[rSCAN] ordered MgHf0.5Zr0.5RhGa in P-4m2, No. 115 (remark: doubtful: the k-mesh, or the interpolation on it, may be too coarse): reflectivity at 589 nm = 42.84 %, refractive index at 589 nm = 2.970, Im(ñ) at 589 nm = 2.241
[GGA-PBEsol] WZr2Hf3Si6C12 in P31m, No. 157: reflectivity at 589 nm = 34.71 %, refractive index at 589 nm = 3.420, Im(ñ) at 589 nm = 1.190, refractive index at 193 nm = 2.356, Im(ñ) at 193 nm = 2.401
[GGA-PBEsol] GaIn2N3 in P31m, No. 157, neutral vacant Ga site, cell size N_atoms = 36 (remark: doubtful: the moment doesn't fit the electron count, so bands are partly filled on this k-mesh): reflectivity at 589 nm = 19.03 %, refractive index at 589 nm = 2.385, Im(ñ) at 589 nm = 0.569, refractive index at 193 nm = 2.129, Im(ñ) at 193 nm = 1.194
[r²SCAN] FeAl2Cd4 in C2/m: reflectivity at 589 nm = 66.28 %, refractive index at 589 nm = 3.422, Im(ñ) at 589 nm = 4.588, refractive index at 193 nm = 0.409, Im(ñ) at 193 nm = 1.929
[GGA-PBEsol] NaAgF2 in P63/mmc, Cd substituting for Na, 1 in 8: reflectivity at 589 nm = 4.894 %, refractive index at 589 nm = 1.563, Im(ñ) at 589 nm = 0.067, refractive index at 193 nm = 1.486, Im(ñ) at 193 nm = 0.663
[r2SCAN0] MnNiCa3O6 in R-3c, No. 167 (remark: not the ground state): reflectivity at 589 nm = 10.79 %, refractive index at 589 nm = 1.978, Im(ñ) at 589 nm = 0.000, refractive index at 193 nm = 2.708, Im(ñ) at 193 nm = 0.434
[r²SCAN] MoZrHfO6 in Cm, No. 8: reflectivity at 589 nm = 17.13 %, refractive index at 589 nm = 2.407, Im(ñ) at 589 nm = 0.107, refractive index at 193 nm = 2.437, Im(ñ) at 193 nm = 0.898
[rMGGAC] Al3Pt3Zr2Hf in Amm2, No. 38 (remark: doubtful: the cells may differ in a second way, such as a distortion that only some of them made, so their differences needn't come from the stated change): reflectivity at 589 nm = 53.16 %, refractive index at 589 nm = 3.395, Im(ñ) at 589 nm = 3.111, refractive index at 193 nm = 1.812, Im(ñ) at 193 nm = 2.078
[r²SCAN] Hf3ZrW2Si6C12 in P31m: reflectivity at 589 nm = 31.12 %, refractive index at 589 nm = 3.091, Im(ñ) at 589 nm = 1.102, refractive index at 193 nm = 2.785, Im(ñ) at 193 nm = 2.123
[r²SCAN] Al2CaO4 in P21/m, No. 11, substitutional K impurity at the Ca site, substituted fraction x = 1/4 (remark: doubtful: the moment doesn't fit the electron count, so bands are partly filled on this k-mesh): reflectivity at 589 nm = 3.867 %, refractive index at 589 nm = 1.478, Im(ñ) at 589 nm = 0.097, refractive index at 193 nm = 2.049, Im(ñ) at 193 nm = 0.099
[GGA-PBEsol] Mn3WO6 in R-3, Ta substituting for W (site 1 of 2), 1 in 4 (remark: not the ground state; doubtful: two programs disagree under PBEsol): reflectivity at 589 nm = 15.29 %, Im(ñ) at 589 nm = 0.641, Im(ñ) at 193 nm = 1.347
[r²SCAN] ZrTi2Fe2Cu in I4mm: reflectivity at 589 nm = 53.71 %, refractive index at 589 nm = 3.844, Im(ñ) at 589 nm = 3.123, refractive index at 193 nm = 0.955, Im(ñ) at 193 nm = 2.446
[LAK] ordered Zr0.5Ti0.5NH in P4mm, No. 99: reflectivity at 589 nm = 31.93 %, refractive index at 589 nm = 3.521, Im(ñ) at 589 nm = 0.501, refractive index at 193 nm = 2.486, Im(ñ) at 193 nm = 1.386
[GGA-PBEsol] YCu4Ga2 in I4/mmm (remark: doubtful): reflectivity at 589 nm = 56.89 %, refractive index at 589 nm = 3.501
[GGA-PBEsol] rutile SnO2 in P42/mnm, No. 136, substitutional Ge impurity at the O site, doped with 12.5% germanium: reflectivity at 589 nm = 21.58 %, refractive index at 589 nm = 2.371, Im(ñ) at 589 nm = 0.854, refractive index at 193 nm = 1.948, Im(ñ) at 193 nm = 1.205
[v2-sregTM] In5CN4 in I4/m, No. 87: reflectivity at 589 nm = 19.63 %, refractive index at 589 nm = 2.475, Im(ñ) at 589 nm = 0.492, refractive index at 193 nm = 1.466, Im(ñ) at 193 nm = 2.002
[GAM] BiGaSn5In in P4/mmm, No. 123: reflectivity at 589 nm = 90.56 %, refractive index at 589 nm = 1.276, Im(ñ) at 589 nm = 6.992, refractive index at 193 nm = 0.131, Im(ñ) at 193 nm = 2.142
[GGA-PBEsol] GaRhZrMg in F-43m, No. 216 (remark: doubtful: the k-mesh, or the interpolation on it, may be too coarse): reflectivity at 589 nm = 49.59 %, Im(ñ) at 589 nm = 2.768
[GGA-PBEsol] MoTaCN in P-3m1, No. 164: reflectivity at 589 nm = 55.32 %, refractive index at 589 nm = 3.603, Im(ñ) at 589 nm = 3.327, refractive index at 193 nm = 2.203, Im(ñ) at 193 nm = 1.969
[HSE] SrO2 in Pnma: reflectivity at 589 nm = 6.481 %, refractive index at 589 nm = 1.683, Im(ñ) at 589 nm = 0.000, refractive index at 193 nm = 1.848, Im(ñ) at 193 nm = 0.159
[GGA-PBEsol] PtTiSc in P-62m, No. 189: reflectivity at 589 nm = 47.05 %, refractive index at 589 nm = 3.174, Im(ñ) at 589 nm = 2.560, refractive index at 193 nm = 1.394, Im(ñ) at 193 nm = 1.998
[GGA-PBEsol] BePb3S4 in P-43m: reflectivity at 589 nm = 26.69 %, refractive index at 589 nm = 2.727, Im(ñ) at 589 nm = 0.994, refractive index at 193 nm = 1.212, Im(ñ) at 193 nm = 1.822
[mTASK] Sn3TaTe4S2Se2 in Pm, No. 6: reflectivity at 589 nm = 27.41 %, refractive index at 589 nm = 2.775, Im(ñ) at 589 nm = 1.020, refractive index at 193 nm = 1.950, Im(ñ) at 193 nm = 2.136
[v2-sregTM] V3ZrN4 in Pm-3m, No. 221: reflectivity at 589 nm = 53.28 %, refractive index at 589 nm = 1.102, Im(ñ) at 589 nm = 2.240, refractive index at 193 nm = 1.865, Im(ñ) at 193 nm = 1.734